Computed values

| compound | symmetry | system | expt. | method | result |
|---|---|---|---|---|---|
| ZrSnSe₄ | Cmc2₁ | Br substituting for Se (Br_Se) (site 4 of 4), 1 out of 24 | - | r2SCAN+D3(BJ) | a-axis length 3.791 Å; b-axis length 15.30 Å; lattice parameter c 10.90 Å; mean dopant–nearest-neighbour distance 2.814 Å; per-atom volume change ΔV/V0 -0.625 % |
| Ru₉Ir₇ | P3m1 | Ag substituting for Ru (Ag_Ru) (site 1 of 9), 11.1% Ag doping | - | r²SCAN | a-axis length 2.721 Å; lattice parameter c 35.06 Å; mean dopant–neighbour distance over the 12 closest atoms 2.807 Å; per-atom volume change ΔV/V0 1.698 % |
| ZrPdSi | Pnma | Li substituting for Si, 1 in 8 | - | r²SCAN | a-axis length 6.637 Å; b-axis length 3.899 Å; lattice parameter c 7.623 Å; mean dopant–neighbour distance over the 9 closest atoms 2.700 Å; per-atom volume change ΔV/V0 0.158 % |
| Co3BSn | Pm-3m | - | - | r²SCAN | a-axis length 3.827 Å |
| Hf₃GeO₈ | P2/m | - | - | HSE | a-axis length 4.720 Å; b-axis length 3.156 Å; lattice parameter c 9.474 Å |
| AuCu2Zn | Pmmm | - | - | r²SCAN | a-axis length 2.784 Å; b-axis length 3.487 Å; lattice parameter c 5.578 Å; ρ_calc 11.94 g/cm^3; average nearest-neighbor distance 2.595 Å; shortest interatomic distance d_min 2.556 Å |
| Ca2AgIn | Fm-3m | - | - | GGA-PBEsol | a-axis length 7.446 Å; ρ_calc 4.873 g/cm^3; average nearest-neighbor distance 3.224 Å; shortest interatomic distance d_min 3.224 Å |
| TaNi | P6₃/mmc | Pd substituting for Ni (Pd_Ni), 1 out of 18 | - | r²SCAN | a-axis length 4.956 Å; lattice parameter c 8.005 Å; mean dopant–neighbour distance over the 12 closest atoms 2.725 Å; per-atom volume change ΔV/V0 0.975 % |
| SrMoN3 | P1 | Se substituting for N (site 4 of 6), 1 in 18 | - | r²SCAN | a-axis length 3.723 Å; b-axis length 6.308 Å; lattice parameter c 6.701 Å; mean dopant–nearest-neighbour distance 2.535 Å; per-atom volume change ΔV/V0 3.369 % |
| MgPd9Zn2 | P4/mmm | Al substituting for Zn, 1 in 8 | - | r²SCAN | a-axis length 3.897 Å; lattice parameter c 11.65 Å; mean dopant–neighbour distance over the 12 closest atoms 2.729 Å; per-atom volume change ΔV/V0 0.018 % |
| Rh₃Zn | I4/mmm | Hg substituting for Zn (Hg_Zn), 1 out of 8 | - | r²SCAN | a-axis length 3.809 Å; lattice parameter c 7.604 Å; mean dopant–neighbour distance over the 12 closest atoms 2.747 Å; per-atom volume change ΔV/V0 1.493 % |
| Ti3AlC | R-3m | Re substituting for Al, 1 in 7 | - | r²SCAN | a-axis length 5.889 Å; lattice parameter c 7.217 Å; mean dopant–neighbour distance over the 12 closest atoms 2.886 Å; per-atom volume change ΔV/V0 -0.130 % |
| Sb₂Se₂Te | R3̄m | - | a = 4.115 Å (tetradymite type) | r2SCAN+D3(BJ) | a-axis length 4.114 Å; lattice parameter c 29.47 Å |
| MnCo₂Ge | Fm3̄m | Ti substituting for Ge (Ti_Ge), 1 out of 8 | - | GGA-PBEsol | a-axis length 5.667 Å; mean dopant–neighbour distance over the 8 closest atoms 2.456 Å; per-atom volume change ΔV/V0 0.732 % |
| Hf₂Co₃NiSi₄ | P4̄m2 | - | - | GGA-PBEsol | a-axis length 3.691 Å; lattice parameter c 9.573 Å |
| A15 Nb₃Ge | - | Mn substituting for Nb (Mn_Nb), 1 out of 24 | - | r²SCAN | a-axis length 5.134 Å; mean dopant–neighbour distance over the 14 closest atoms 2.983 Å; per-atom volume change ΔV/V0 -0.719 % |
| BiInSe3 | Pnma | - | - | HSE | a-axis length 9.897 Å; b-axis length 4.108 Å; lattice parameter c 14.03 Å; ρ_calc 6.530 g/cm^3; average nearest-neighbor distance 2.684 Å; shortest interatomic distance d_min 2.669 Å |
| TaWS₂Se₂ | P3m1 | - | - | r2SCAN+D3(BJ) | a-axis length 3.310 Å; lattice parameter c 12.64 Å |
| Li₂BF₅ | I4₁/amd | - | - | r²SCAN | a-axis length 5.139 Å; lattice parameter c 11.84 Å |
| ScTaGa | P4/nmm | Sn substituting for Ga (Sn_Ga), 1 out of 8 | - | r²SCAN | a-axis length 3.952 Å; lattice parameter c 7.543 Å; mean dopant–neighbour distance over the 9 closest atoms 2.924 Å; per-atom volume change ΔV/V0 1.552 % |
| bcc V | - | substitutional Ti (Ti_V), 3.12% Ti doping | - | r²SCAN | a-axis length 2.991 Å; mean dopant–neighbour distance over the 8 closest atoms 2.652 Å; per-atom volume change ΔV/V0 0.742 % |
| NaLi₂InF₆ | R3 | - | - | r²SCAN | a-axis length 5.289 Å; lattice parameter c 14.34 Å |
| AgInS₂ | Pmn2₁ | As substituting for S (As_S) (next to 1 Ag and 3 In), 1 out of 16 | - | r²SCAN | a-axis length 4.104 Å; b-axis length 8.329 Å; lattice parameter c 5.855 Å; mean dopant–neighbour distance over the 4 closest atoms 2.603 Å; per-atom volume change ΔV/V0 0.235 % |
| Y₉In₃O₂ | P3̄m1 | Pb substituting for In (Pb_In) (site 1 of 2), 1 out of 6 | - | r²SCAN | a-axis length 6.806 Å; lattice parameter c 8.385 Å; mean dopant–neighbour distance over the 12 closest atoms 3.415 Å; per-atom volume change ΔV/V0 0.169 % |